WMoSe4 [P-6m2], at 300 K | r2SCAN+rVV10 | κL 35 W/m-K | isotopically pure lattice thermal conductivity 38 W/m-K | lattice contribution to the thermal conductivity with 100 nm grains 15 W/m-K | lattice thermal diffusivity 19 mm²/s | heat capacity at constant volume (Cv) 1.85 MJ/(m³ K) | heat-capacity-weighted anharmonic phonon linewidth as a percentage of frequency 0.26
monoclinic Cs4 Cu3 F10 [C2], at 300 K | r2SCAN meta-GGA | κL 0.75 W/m-K | isotopically pure lattice thermal conductivity 0.75 W/m-K | lattice contribution to the thermal conductivity with 100 nm grains 0.66 W/m-K | lattice thermal diffusivity 0.37 mm²/s | heat capacity at constant volume (Cv) 2.05 MJ/(m³ K) | heat-capacity-weighted anharmonic phonon linewidth as a percentage of frequency 6.4